We ran DFT (r2SCAN) on an extra rubidium atom in porous organosilicate glass (SiCOH) with a 2:3 methyl-to-Si ratio (net charge +1, mean of per-cell minimum-energy sites) (remark: this method missed its lab check; the glass is a bond-switching model) and found that its d_min(Rb–X), X = any neighbouring atom is 2.94 Å.